Calculated properties

Q: What does WC give for the (11-20) surface of InSbTe2 in R3m (8.6 Å film)?
A: The calculated minimum direct energy gap is 0.493 eV.

Q: What does HSE06 give for the AuBiCa (110) surface in F-43m, #216 (4.8 Å thin film)?
A: The calculated minimum direct energy gap is 0.268 eV.